First-principles data

[HSE06 ΔSCF on r2SCAN geometries] amorphous InGaZnO4 of low density (5.24 g/cm³), O atom (neighbours Ga at 1.79 Å (which has 4 O), Ga at 1.87 Å (5 O), Zn at 1.91 Å (4 O)), defect-free, quenched sample 3 (remark: not checked against measurements; a learned potential made the glass): core-electron binding energy shift ΔCEBE of O 1s from the O mean in the defect-free film = -0.28 eV
[PW6B95-D3(BJ)//ωB97X-D3(BJ)] the gas-phase oxygen transfer RuOF4 + CO → RuF4 + CO2 (remark: the same calculation in ωB97M-V missed its lab check on transition metals' reaction enthalpies): enthalpy change of the reaction at 298 K = -232.4 kJ mol⁻¹
[r2SCAN+rVV10] atomic N adsorbed on fluorinated monoclinic HfO2(001), with 7.6 bridging F per nm², adsorbate density 0.95 nm^-2 (remark: one of several forms of this termination; the surface is metastable, as it has a lower form; a bond of the surface opens): substrate deformation energy E_def,sub = 4.29 eV, adsorbate-surface interaction energy E_int at the adsorbed geometry = -5.84 eV, nonlocal dispersion contribution to the adsorption energy = -0.10 eV, change in zero-point energy upon adsorption = 0.12 eV, highest harmonic wavenumber of the adsorbate = 1300 cm⁻¹
[r2SCAN+rVV10] silicon dangling bond with two Si neighbors and one O neighbor, near the interface of a HfO2/SiO2 bilayer on Si(001), 0.6 Å into the Si from interface 1, the upper (001) face of Si against SiO2, total charge 0, reaction: Si-H + HCl → Si-Cl + H2 (remark: one path at one site in one model; not checked against measurements): ΔEIS relative to a lone neutral passivated DB and HCl gas = -1.00 eV, energy at the top of the reaction barrier, taking the isolated uncharged passivated site plus HCl in vacuum as zero = 1.60 eV, reaction energy referenced to isolated reactants, with the products fully separated = -0.71 eV
[r2SCAN + harmonic transition-state theory] O vacancy near the amorphous HfO2/amorphous In3GaZn2O8 interface, 0.1 Å into the amorphous HfO2 from interface 1, total charge +2, reaction: H in the O vacancy + H on a nearby anion → the vacancy + H2 (remark: one path at one site in one model; only H's modes are counted, with one too many at the saddle; no tunnelling; not checked against measurements): ratio of forward rate constants for H and D, kf(H)/kf(D), at 125 °C = 2.1, ratio of forward rate constants for H and D, kf(H)/kf(D), at 400 °C = 1.5
[HSE06 on r2SCAN+rVV10 geometries] O-deficient, Mg-doped monoclinic Hf0.5Zr0.5O2 (P21/c), 3.12% of cation sites holding Mg and 1.56% of O sites empty for charge neutrality, Zr16Hf15MgO63 SQS supercell, one configuration, matched to the polar phase's (001) plane at -1% biaxial strain, own lowest-energy orientation (remark: not checked against measurements): highest occupied state relative to that of the polar Pca2_1 film (anion alignment) = -0.08 eV, E_CBM − E_CBM(polar Pca21 film), aligned at the anions = 0.10 eV
[r2SCAN+rVV10] charge-compensated La-doped tetragonal HfO2 (P42/nmc) with La on 6.25% of cation sites and vacancies on 1.56% of O sites, Hf30La2O63 SQS supercell, one configuration, matched to the polar phase's (111) plane at -2% biaxial strain, own lowest-energy orientation (remark: the tetragonal cell is distorted, and is tetragonal only on average): CN_eff(La) = 7.8, average length of bonds to La = 2.436 angstrom, CN_eff(Hf) = 6.7, average length of bonds to Hf = 2.131 angstrom, CN_eff(O) = 3.4, average length of bonds to O = 2.139 angstrom
[PBE0-D3(BJ)//ωB97X-D3(BJ)] the gas-phase dissociative electron attachment e⁻ + Zn(nBu) → Zn + nBu⁻ (remark: not checked against measurements): thermodynamic energy threshold E_thr at 0 K = 0.66 eV
[scalar-relativistic MP2] an isolated pair of neutral S and Cs atoms, lowest electronic state found, head-on collision, by centre-of-mass energy (remark: not checked against measurements): classical turning point at 1 eV = 2.051 angstrom, classical turning point at 3 eV = 1.931 angstrom, classical turning point at 10 eV = 1.704 angstrom, classical turning point at 30 eV = 1.445 angstrom, classical turning point at 100 eV = 1.144 angstrom, classical turning point at 300 eV = 0.849 angstrom
[r2SCAN ΔSCF on r2SCAN+rVV10 geometries] hydroxylated monoclinic ZrO2(-111), with 4.5 bridging OH per nm², surface Zr atom (bonded to 6 O, and to Cl of the adsorbate; 1.5 Å below the adsorbate-free surface's top heavy atom) beside reacted SiMe3Cl (split into C3H9Si (on O) and Cl (on Zr)), coverage 0.75 per nm² (remark: its lab check passed, but had no case like this; other products may be lower; less sure for a transition metal in a compound): Zr 3d5/2 CLS relative to the substrate component = -0.27 eV, Zr 3d5/2 XPS shift due to initial-state effects, measured from the substrate's own peak = -0.34 eV, ΔBE_final(Zr 3d5/2) vs. substrate peak = 0.07 eV
[optB88-vdW//rev-vdW-DF2] C–H bond cleavage in adsorbed cyclopentadiene to give adsorbed Cp and H on Al/Co-terminated CoAl(110) (remark: the same calculation in rev-vdW-DF2 missed its lab check): transition-state energy relative to the adsorbed reactant = 0.81 eV, energy of the activated complex relative to the reactant in the gas phase = -1.01 eV
[r2SCAN+rVV10] clean InP(001)-2×4 with mixed dimers, reaction Sb(CH3)3(g) → Sb(CH3)2* + CH3* (dissociative adsorption; Sb(CH3)2 goes to the In atom and CH3 to the P atom) at the two atoms of one dimer (bare In and bare P), 2.77 nm² cell: transition-state Bader charge of the reacting In atom = 0.34 e, transition-state Bader charge of the reacting P atom = -0.75 e, transition-state Bader charge of the reacting Sb atom = 0.72 e, transition-state Bader charge of the reacting C atom = -0.14 e
[r2SCAN ΔSCF on r2SCAN+rVV10 geometries] α-cristobalite SiO2(101) surface with 4.9 single silanol groups per nm², surface O atom (bonded to Si, and to Al of the adsorbate; 0.3 Å below the adsorbate-free surface's top heavy atom) beside the adsorbed product of the step O-AlMe(OiPr)* + H → O-AlMe(OCMe2)* + H2 (earlier: AlMe2(OiPr) monomer binds at O-H and loses Me as CH4), 0.61 nm⁻² coverage (remark: its lab check passed, but had no case like this; the product may have lower forms): oxygen 1s ionisation energy referred to the adsorbate-free surface's vacuum level after calibration against a single measured line = 536.75 eV, O 1s CLS relative to the substrate component = -1.22 eV, O 1s XPS shift due to initial-state effects, measured from the substrate's own peak = -1.13 eV, ΔBE_final(O 1s) vs. substrate peak = -0.09 eV
[r2SCAN+rVV10 on rescaled rev-vdW-DF2 geometries] subsurface interstitial F under the Si-terminated CoSi2(111) surface, the most weakly bound atom of an adsorbed layer of 4.0 F atoms/nm² (2 per cell), with the others left on the surface, most stable site 2.58 to 5.16 Å deep (remark: the same calculation in rev-vdW-DF2 missed its lab check on pure metals; the thin clean slab is slightly more stable with its upper planes slid; a whole plane shifted sideways, so it may depend on the slab's size): relative energy (on-surface fluorine taken as zero) = 4.01 eV
[r2SCAN+rVV10] amorphous MoO3 with 4.1 OH/nm² (model of the native oxide on Mo), reaction O-[C6H11]* + HfCl4 → O-HfCl3* + [C6H11]Cl at a full inhibitor layer of 3-hexyne (bound by hexyne + H* → C6H11*; 2.7 per nm²), cell footprint 1.46 nm² (remark: not checked against measurements; one patch of a glass that a learned potential made; other bonds change too): reaction energy with the products still adsorbed, referenced to the separated reactants = -0.63 eV, ΔEr for non-interacting reactants going to non-interacting products = -0.28 eV
[PBE0-D3(BJ)/SMD//B3LYP-D4] the aqueous cleavage of the Si-O bond of Si(OH)3-OSiH3 (a cluster model of SiO2) by water, 1 further explicit water, in pure water, associative path (remark: this method missed its lab check; the change with temperature is unreliable): log10 of the reaction rate per bond in 1/s from the Eyring equation for pure water at 80 °C = -4.7, log10 of the reaction rate per bond in 1/s from the Eyring equation for pure water at 160 °C = -3.1